Simulation summary

Crystal & System & Functional & Remark & Kinetic energy left in the outward centre-of-mass motion of MgCl2 once free of the surface, estimated for a recoil of 7.92 eV [eV] & Kinetic energy left in the outward centre-of-mass motion of MgCl2 once free of the surface, estimated for a recoil of 8.684 eV [eV] & Kinetic energy left in the outward centre-of-mass motion of MgCl2 once free of the surface, estimated for a recoil of 10.86 eV [eV] \\
\hline
MgO(100) with each replaced O exchanged for 2 Cl, 5.7 per nm², starting from the bare surface & recoil ejection of MgCl from the surface, kick along the outward normal to the entire MgCl group with the ligands it shares with neighbours, 5 Mg–Cl and 1 Cl–Mg surface bonds, Mg 1.42 Å beneath the top atom, cell area 1.41 nm², 0 K & r2SCAN molecular dynamics & not checked against measurements & 0.22 & 1.54 & 2.73 \\